Calculated properties

Calculations on a Zn atom (bonded to 4 O at 1.93 to 2.00 Å) in amorphous indium zinc oxide with an atomic In:Zn ratio of 1:5 (defect-free, quenched sample 3) with r2SCAN with semicore states (remark: such values missed their lab check; a learned potential made the glass) yield a ⁶⁷Zn quadrupolar coupling constant C_Q of 10.5 MHz.